{"formula": "LiBaSn₃", "sg": "I4mm", "xc": "r2SCAN", "energy of formation [eV/atom]": -0.52}
{"formula": "PbTeI₆", "sg": "R3̄", "xc": "rev-vdW-DF2", "density [g/cm³]": 5.47, "energy above competing phases [meV/atom]": 46}
{"formula": "NaZrReH₆", "sg": "F4̄3m", "xc": "PBEsol's harmonic phonons, and in part a learned potential's expansion of a structure that it relaxed and DFT didn't", "zero-point shift of the gap [meV]": -425, "shift of the gap at 300 K from the static crystal's [meV]": -594, "change of the gap with temperature near 300 K [meV/K]": -1.052}
{"formula": "SiB₂N₃", "sg": "Imm2", "xc": "r2SCAN", "energy of formation [eV/atom]": -1.17}
{"formula": "CsNbTeBr₄", "sg": "Imm2", "xc": "r2SCAN", "volume [Å³/atom]": 38.8}
{"formula": "AlB₂P₃O₁₂", "sg": "P1", "xc": "r2SCAN", "volume [Å³/atom]": 13.7}
{"formula": "InGa₂AsP₂", "sg": "Imm2", "case": "temperature: 300, carriers: holes, doping: 19", "xc": "strained cells' stresses (r2SCAN+rVV10)", "longitudinal modulus, as AMSET was given it [GPa]": 137}
{"formula": "TiO(SeO₄)", "sg": "P2₁/c", "xc": "r2SCAN", "net moment [μB/atom]": 0.00}
{"formula": "Li3H2F", "sg": "P-3m1", "xc": "r2SCAN", "electronic permittivity": 2.97, "lowest optical vibration at Γ [cm⁻¹]": 204, "highest vibration at Γ, with the longitudinal shift [cm⁻¹]": 1157, "mean frequency of the polar vibrations [cm⁻¹]": 352}
{"formula": "AgTaS3", "sg": "Cmcm", "xc": "r2SCAN", "energy of formation [eV/atom]": -0.80}
{"formula": "Fr₂YAcS₄", "sg": "P3̄m1", "xc": "r2SCAN", "density [g/cm³]": 5.60, "energy above competing phases [meV/atom]": 34}
{"formula": "TiP-type HfAs", "xc": "phonons alone in PBEsol, at 300 K", "mean free path of electrons at 300 K [nm]": 10.0}